Computed values

aqueous reaction of HCl with the Si model cluster SiH3-SiH3 that cleaves its Si–Si bond, 3 extra explicit H2O, [preassociated etchant] = 1 M, direct route, no adduct; r2SCAN-D4/SMD//B3LYP-D4 (remark: this method missed its lab check); maximum Gibbs energy rise from the reactants or any minimum to a later transition state at 25 °C 135.8 kJ/mol; per-bond log10 TST rate (rate in s⁻¹) for 1 M preassociated etchant at T = 25 °C -11.0
the aqueous cleavage of the Y-O bond of Y(OH)F(H2O)-OY(OH)2(H2O) (a cluster model of Y2O3) by HF, 3 further explicit waters, etchant at 1 mol/L, a path on which the metal first binds the new group; PBE0-D3(BJ)/SMD//B3LYP-D4 (remark: this method missed its lab check; another path, with a much lower barrier, may be taken instead; the metal has fewer neighbors than in many solids, so may react far more easily than its film; the metal may hold too few waters; ωB97M-V's barriers on metals are below measured ones; forms with a further bridge, which can be much lower, were left out); maximum Gibbs energy rise from the reactants or any minimum to a later transition state at 25 °C 37.0 kJ/mol; decadic logarithm of the Eyring–Polanyi rate per bond in s⁻¹ at 25 °C with etchant at 1 mol dm⁻³ 6.3
the aqueous cleavage of the Si-Si bond of Si(SiH3)F2-SiH3 (a cluster model of silicon) by water (helped by NH3), 3 further explicit waters, etchant at 1 mol/L, an alternative to the lowest path found, associative path; DLPNO-CCSD(T)/CBS//B3LYP-D4 plus ωB97M-V/SMD solvation (remark: this method missed its lab check); maximum Gibbs energy rise from the reactants or any minimum to a later transition state at 25 °C 51.1 kJ/mol
cleavage of the Si–O bond by HF in water for the Si(OSiH3)2(OH)-OSiH3 cluster model of SiO2, 3 additional explicit H₂O, etchant at 1 mol L⁻¹, associative reaction path; ωB97M-V/C-PCM//B3LYP-D4 (remark: this method missed its lab check); maximum Gibbs energy rise from the reactants or any minimum to a later transition state at 25 °C 67.3 kJ/mol; decadic logarithm of the Eyring–Polanyi rate per bond in s⁻¹ at 25 °C with etchant at 1 mol dm⁻³ 1.0
cleavage of the Zr–O bond by H2SO4 in water for the Zr(OH)3-OZr(OH)3 cluster model of ZrO2, 3 additional explicit water molecules, 1 M preassociated etchant, incoming ligand binds to the metal first; ωB97M-V/C-PCM//B3LYP-D4 (remark: this method missed its lab check; the metal has fewer neighbors than in many solids, so may react far more easily than its film; the metal may hold too few waters; ωB97M-V's barriers on metals are below measured ones; forms with a further bridge, which can be much lower, were left out); maximum Gibbs energy rise from the reactants or any minimum to a later transition state at 25 °C 77.3 kJ/mol; per-bond log10 TST rate (rate in s⁻¹) for 1 M preassociated etchant at T = 25 °C -0.7
aqueous cleavage of the Si-N bond of Si(NHSiH3)2(OH)-NHSiH3 (a cluster model of silicon nitride) by water (helped by NH4⁺), 1 M etchant, 3 more waters treated explicitly, associative channel, distinct from the lowest-lying path found; ωB97M-V/C-PCM//B3LYP-D4 (remark: this method missed its lab check; ωB97M-V's Si-N barriers are far below those from measured etch rates); maximum Gibbs energy rise from the reactants or any minimum to a later transition state at 25 °C 97.0 kJ/mol
acid hydrolysis of the Si-N bond in the silicon oxynitride cluster model Si(NHSiH3)(OSiH3)(OH)-NHSiH3 by aqueous H3O⁺, 3 additional explicit H₂O, etchant at 1 mol L⁻¹, associative reaction path; PBE0-D3(BJ)/SMD//B3LYP-D4 (remark: this method missed its lab check; ωB97M-V's Si-N barriers are far below those from measured etch rates); maximum Gibbs energy rise from the reactants or any minimum to a later transition state at 25 °C 53.4 kJ/mol; decadic logarithm of the Eyring–Polanyi rate per bond in s⁻¹ at 25 °C with etchant at 1 mol dm⁻³ 3.4
the aqueous cleavage of the Hf-N bond of Hf(OH)3-NHHf(OH)3 (a cluster model of the oxidised surface of a nitride of Hf) by HF, 3 further explicit waters, etchant at 1 mol/L, a path on which the metal first binds the new group; ωB97M-V/SMD//B3LYP-D4 (remark: this method missed its lab check; rough, as its top isn't a saddle; the metal has fewer neighbors than in many solids, so may react far more easily than its film; the metal may hold too few waters; ωB97M-V's barriers on metals are below measured ones; forms with a further bridge, which can be much lower, were left out); maximum Gibbs energy rise from the reactants or any minimum to a later transition state at 25 °C 46.8 kJ/mol; decadic logarithm of the Eyring–Polanyi rate per bond in s⁻¹ at 25 °C with etchant at 1 mol dm⁻³ 4.6
the aqueous cleavage of the Si-Ge bond of Si(GeH3)(OH)2-GeH3 (a cluster model of SiGe) by HF, 3 further explicit waters, etchant at 1 mol/L, associative path; PBE0-D3(BJ)/SMD//B3LYP-D4 (remark: this method missed its lab check; ωB97M-V's barriers for Ge and SiGe are far above those from measured etch rates); maximum Gibbs energy rise from the reactants or any minimum to a later transition state at 25 °C 55.0 kJ/mol; decadic logarithm of the Eyring–Polanyi rate per bond in s⁻¹ at 25 °C with etchant at 1 mol dm⁻³ 3.2
the aqueous cleavage of the Si-O bond of Si(OSiH3)3-OH (a cluster model of SiO2) by HF with H3O⁺, 3 further explicit waters, etchant at 1 mol/L, its parts already together, associative path; PBE0-D3(BJ)/SMD//B3LYP-D4 (remark: this method missed its lab check); maximum Gibbs energy rise from the reactants or any minimum to a later transition state at 25 °C 77.3 kJ/mol; per-bond log10 TST rate (rate in s⁻¹) for 1 M preassociated etchant at T = 25 °C -0.8
aqueous cleavage of the In-O bond of In(OH)2(H2O)-OZn(OH)(H2O)2 (a cluster model of an oxide of In, Ga, Zn or Sn, such as IGZO or ITO) by HF with H3O⁺, 3 additional explicit water molecules, 1 M preassociated etchant, incoming ligand binds to the metal first; r2SCAN-D4/SMD//B3LYP-D4 (remark: this method missed its lab check; the metal has fewer neighbors than in many solids, so may react far more easily than its film; the metal may hold too few waters; ωB97M-V's barriers on metals are below measured ones; forms with a further bridge, which can be much lower, were left out); maximum Gibbs energy rise from the reactants or any minimum to a later transition state at 25 °C 39.9 kJ/mol; per-bond log10 TST rate (rate in s⁻¹) for 1 M preassociated etchant at T = 25 °C 5.8
wet-etch reaction in which aqueous HF2⁻ breaks the Si-Si bond of silicon modeled as a Si(OH)3-SiH3 cluster, 1 M etchant, 3 more waters treated explicitly, associative channel, distinct from the lowest-lying path found; DLPNO-CCSD(T)/CBS//B3LYP-D4 plus ωB97M-V/SMD solvation (remark: this method missed its lab check); maximum Gibbs energy rise from the reactants or any minimum to a later transition state at 25 °C 62.0 kJ/mol
aqueous-phase oxidation of In(OH)2(H2O)-AsH2 (a model cluster for InAs) with H2O2 at the In-As bond, 3 additional explicit water molecules, 1 M etchant, stepwise oxidation, alternative to the lowest pathway found; LC-ωPBE-D3(BJ)/SMD//B3LYP-D4 (remark: this method missed its lab check; the metal has fewer neighbors than in many solids, so may react far more easily than its film; the metal may hold too few waters; ωB97M-V's barriers on metals are below measured ones); maximum Gibbs energy rise from the reactants or any minimum to a later transition state at 25 °C 146.6 kJ/mol
aqueous cleavage of the Si-N bond of SiF3-NHSiH3 (a cluster model of silicon nitride) by NH2OH (by its O), 3 additional explicit H₂O, etchant at 1 mol L⁻¹, associative reaction path; r2SCAN-D4/SMD//B3LYP-D4 (remark: this method missed its lab check; another path, with a much lower barrier, may be taken instead; ωB97M-V's Si-N barriers are far below those from measured etch rates); maximum Gibbs energy rise from the reactants or any minimum to a later transition state at 25 °C 38.8 kJ/mol; decadic logarithm of the Eyring–Polanyi rate per bond in s⁻¹ at 25 °C with etchant at 1 mol dm⁻³ 6.0
the aqueous cleavage of the Ge-Si bond of GeF3-SiH3 (a cluster model of SiGe) by water, 3 further explicit waters, in pure water, an alternative to the lowest path found, associative path; r2SCAN-D4/SMD//B3LYP-D4 (remark: this method missed its lab check; ωB97M-V's barriers for Ge and SiGe are far above those from measured etch rates); maximum Gibbs energy rise from the reactants or any minimum to a later transition state at 25 °C 163.3 kJ/mol
aqueous cleavage of the Si-O bond of Si(CH3)-O at a corner of the cage Si4O6, whose other corners bear H (a cluster model of a low-k organosilicate) by water, 3 additional explicit water molecules, pure water, associative pathway, not the lowest one found; PBE0-D3(BJ)/SMD//B3LYP-D4 (remark: this method missed its lab check); maximum Gibbs energy rise from the reactants or any minimum to a later transition state at 25 °C 92.2 kJ/mol
aqueous oxidation of the Si-Si bond of SiH2(OH)-SiH2PH2 (a cluster model of phosphorus-doped silicon) by HO2⁻, microsolvated by 3 additional H2O, c(etchant) = 1 mol/L, oxidation in multiple steps; ωB97M-V/SMD//B3LYP-D4 (remark: this method missed its lab check); maximum Gibbs energy rise from the reactants or any minimum to a later transition state at 25 °C 32.7 kJ/mol; decadic logarithm of the Eyring–Polanyi rate per bond in s⁻¹ at 25 °C with etchant at 1 mol dm⁻³ 7.1; per-bond log_10(k_TST/L mol⁻¹ s⁻¹) at 25 °C in the dilute limit 9.3
aqueous cleavage of the Si-O bond of Si-OH at a corner of the cage Si4O6, whose other corners bear H (a cluster model of SiO2) by H3PO4, 1 M etchant, 3 more waters treated explicitly, associative channel, distinct from the lowest-lying path found; ωB97M-V/SMD//B3LYP-D4 (remark: this method missed its lab check); maximum Gibbs energy rise from the reactants or any minimum to a later transition state at 25 °C 52.8 kJ/mol
the aqueous cleavage of the Si-O bond of Si(OH)2F-OSi(OH)3 (a cluster model of SiO2) by water (helped by HF), 3 further explicit waters, etchant at 1 mol/L, an alternative to the lowest path found, associative path; ωB97M-V/C-PCM//B3LYP-D4 (remark: this method missed its lab check); maximum Gibbs energy rise from the reactants or any minimum to a later transition state at 25 °C 90.0 kJ/mol
the aqueous cleavage of the Ge-Ge bond of GeH(GeH3)2-GeH3 (a cluster model of germanium) by OH⁻, 3 further explicit waters, etchant at 1 mol/L, direct path with no adduct; PBE0-D3(BJ)/SMD//B3LYP-D4 (remark: this method missed its lab check; ωB97M-V's barriers for Ge and SiGe are far above those from measured etch rates); maximum Gibbs energy rise from the reactants or any minimum to a later transition state at 25 °C 113.0 kJ/mol; decadic logarithm of the Eyring–Polanyi rate per bond in s⁻¹ at 25 °C with etchant at 1 mol dm⁻³ -7.0
F⁻-assisted hydrolysis of the Si–N bond in the silicon nitride cluster model Si(OH)3-NH2 in aqueous solution, 3 additional explicit H₂O, etchant at 1 mol L⁻¹, associative reaction path; ωB97M-V/C-PCM//B3LYP-D4 (remark: this method missed its lab check; a lower path may exist; ωB97M-V's Si-N barriers are far below those from measured etch rates); maximum Gibbs energy rise from the reactants or any minimum to a later transition state at 25 °C 57.0 kJ/mol; decadic logarithm of the Eyring–Polanyi rate per bond in s⁻¹ at 25 °C with etchant at 1 mol dm⁻³ 2.8
the aqueous cleavage of the Si-Si bond of SiH2-SiH2 in the ring SiH2(SiH2)3 (a cluster model of amorphous silicon) by HF2⁻, 3 further explicit waters, etchant at 1 mol/L, associative path; LC-ωPBE-D3(BJ)/SMD//B3LYP-D4 (remark: this method missed its lab check); maximum Gibbs energy rise from the reactants or any minimum to a later transition state at 25 °C 71.8 kJ/mol; decadic logarithm of the Eyring–Polanyi rate per bond in s⁻¹ at 25 °C with etchant at 1 mol dm⁻³ 0.2
oxidation of the Si–H bond in SiH2F-H by HO2⁻ in water, microsolvated by 3 additional H2O, c(etchant) = 1 mol/L, oxidation in multiple steps; DLPNO-CCSD(T)/CBS//B3LYP-D4 plus ωB97M-V/SMD solvation (remark: this method missed its lab check); maximum Gibbs energy rise from the reactants or any minimum to a later transition state at 25 °C 53.9 kJ/mol; decadic logarithm of the Eyring–Polanyi rate per bond in s⁻¹ at 25 °C with etchant at 1 mol dm⁻³ 3.4
cleavage of the Ge–Si bond by aqueous HF2⁻ in the Ge(OH)3-SiH3 cluster model of SiGe, 3 additional explicit H₂O, etchant at 1 mol L⁻¹, associative reaction path; r2SCAN-D4/SMD//B3LYP-D4 (remark: this method missed its lab check; ωB97M-V's barriers for Ge and SiGe are far above those from measured etch rates); maximum Gibbs energy rise from the reactants or any minimum to a later transition state at 25 °C 137.4 kJ/mol; decadic logarithm of the Eyring–Polanyi rate per bond in s⁻¹ at 25 °C with etchant at 1 mol dm⁻³ -11.3